Ba3CoV2O9 (P-3m1) / v2-sregTM / net magnetic moment 0.2 μB per atom
rhombohedral In2CoNiSb2 (R3m, no. 160) / r²SCAN / lattice constant a 4.368 Å / lattice constant c 21.42 Å / density 8.318 g/cm³ / mean distance to the nearest neighbour 2.659 Å
monoclinic NbMn2Te6 (C2/m, no. 12), (010) in-plane biaxial strain of -1.6% / HSE06 / computed band gap 0.0 eV
monoclinic CaTiP2O8 (C2/m, no. 12), (100) plane strained biaxially by +3.6%, remaining dimensions unchanged / GLLB-SC / computed smallest direct gap 4.418 eV
trigonal NaLiZnS2 (P3m1, no. 156), (0001) in-plane biaxial strain of -0.75% / GGA-PBEsol / hole mass (harmonic mean over directions) 0.694 m_e / energy relative to the unstrained cell 0.738 meV/atom / mean in-plane stress, positive in tension -0.891 GPa
tetragonal Ti5Fe4Rh (P4/mmm, no. 123) / LDA+SOC / net magnetic moment 0.0 μB per atom
tetragonal Pb2MgS3 (I4/mmm, no. 139) / GGA-PBEsol / volume 23 Å³ per atom
MoMnFeZn (F-43m) / r²SCAN (remark: doubtful) / elastic constant C12 134.0 GPa / elastic constant C44 118.2 GPa / largest spin moment on one atom 3.365 μB / Poisson's ratio (Hill average) 0.329 / longitudinal speed of sound in a polycrystal 5.186 km/s / transverse speed of sound in a polycrystal 2.619 km/s
C7H3F2Bi (P21/m) / r2SCAN+D3(BJ) / formation energy -0.1 eV per atom
monoclinic Hf3RhCo4Ir4 (P2/m, no. 10) / PET-OMat-S (machine-learned potential) / shear modulus (Hill average) 113.6 GPa / Young's modulus (Hill average) 289.2 GPa / Poisson's ratio (Hill average) 0.273 / longitudinal speed of sound in a polycrystal 4.794 km/s / transverse speed of sound in a polycrystal 2.680 km/s / elastic Debye temperature 365.4 K
monoclinic NiSi2 (C2/m, no. 12) / MS-B86bl / density of states within about 0.2 eV of the Fermi level 0.291 states/eV per atom
In2Ga2BAs5 (Cm), -2% uniaxial strain along [100] / GGA-PBEsol (remark: doubtful: the gap is so narrow that the bands may be crossed or inverted) / computed band gap 0.1 eV
hexagonal VCu3 (P6_3/mmc, no. 194) / MACE-MPA-0 (machine-learned potential) (remark: not the ground state; without LO-TO splitting) / highest zone-center phonon frequency 227 cm⁻¹
NbTa2W5 (Pm) / r2SCAN+SOC / computed band gap 0.0 eV
hexagonal Au5Zn (P-62m, no. 189), -1% strain applied along the [0001] axis / r²SCAN / mean transverse strain 0.456 %
monoclinic InNbO4 (P2/c, no. 13), +1% strain applied along the [010] axis / evGW@r2SCAN / computed smallest direct gap 5.524 eV / median energy of the optical transitions 9.585 eV
tetragonal Ba4Bi2Se (I4/mmm, no. 139) / mBEEF / computed smallest direct gap 0.655 eV
MnPtCo2 (P4/mmm) / r²SCAN / computed band gap 0.0 eV
cubic WPbO4 (P2_13, no. 198) / AM05 / mean electron effective mass 3.00 electron masses
cubic Mg2Cu (Fm-3m, no. 225) / r²SCAN / density 3.081 g/cm³ / mean distance to the nearest neighbour 2.698 Å / lattice constant a 6.230 Å / mean distance from the Cu site to its 8 nearest neighbours 2.698 Å
tetragonal VNi2Si3 (I-42d, no. 122) / r²SCAN / net magnetic moment 0.2 μB per atom
orthorhombic SiSe2 (C222_1, no. 20) / HSE06+D3(BJ) (remark: doubtful: it includes the strain energy of another functional's geometry) / formation energy -0.3 eV per atom [lab value: SiSe2 (phase not stated): formation enthalpy = -177.6 kJ/mol (single crystal, 298.15 K, fluorine combustion calorimetry)]
tetragonal Sr2Ca2Bi2Se (I4/mmm, no. 139), pressurized to 2 GPa / OFR2 / median energy of the optical transitions 2.933 eV
orthorhombic BaTeBr (Immm, no. 71) / GGA-PBEsol (remark: doubtful: the gap is so narrow that the bands may be crossed or inverted) / computed smallest direct gap 0.767 eV